zinc-blende AlAs (F-43m), C on As's site next to O on As's site, charge 0, Cs symmetry, local vibrational mode: the 3rd highest of 12 found about its light atoms, mainly a stretch of Al-C
functional: r2SCAN
remark: further local modes may be missing
fractional contribution of the defect's carbon atom to the kinetic energy of the mode: 0.81
normalized kinetic energy distribution (KED) weight in the mode for a neighboring Al atom 2.05 Å away from the defect's C: 0.11
normalized kinetic energy distribution (KED) weight in the mode for a neighboring Al atom 1.95 Å away from the defect's C: 0.03
kinetic energy distribution (KED) fraction for the more strongly contributing of 2 Al atoms located 2.04 Å from the defect C: 0.02
mode kinetic energy fraction on Al at 2.04 Å from the defect C atom (lower value of 2 such neighbors): 0.02
angle between ⟨111⟩ and the displacement of the defect C atom: 6 °

cubic yttrium oxide (Ia3̄, no. 206), N–Si defect pair (N_O–Si_Y), charge +3, C1 symmetry, local vibrational mode: the 2nd highest of 5
functional: r2SCAN
fractional contribution of the defect's silicon atom to the kinetic energy of the mode: 0.46
normalized kinetic energy distribution (KED) weight in the mode for a neighboring O atom 1.64 Å away from the defect's Si: 0.36
normalized kinetic energy distribution (KED) weight in the mode for a neighboring O atom 1.65 Å away from the defect's Si: 0.15
angle between ⟨110⟩ and the displacement of the defect Si atom: 5 °